First-principles data

4H-silicon carbide [P63mc], silicon vacancy defect, 4H polytype, charge -3, spin 1/2, on the quasi-cubic site of Si, about Cs symmetry, nucleus: C with 3 Si at 1.83 to 1.84 Å, with the most spin by HSE06 → principal ¹³C hyperfine value (smallest in size) 57.3 MHz, principal ¹³C hyperfine value (middle in size) 57.3 MHz, principal ¹³C hyperfine value (largest in size) 231 MHz, core-polarization part of the isotropic ¹³C hyperfine coupling -66.5 MHz